Simulation summary

Tl₂Cu₂MnTe₄ (C2/m, No. 12) by r²SCAN+rVV10 -> mean Bader effective charge QB of Tl 0.46 e, mean Bader effective charge QB of Cu 0.19 e, mean Bader effective charge QB of Mn 0.95 e, mean Bader effective charge QB of Te -0.57 e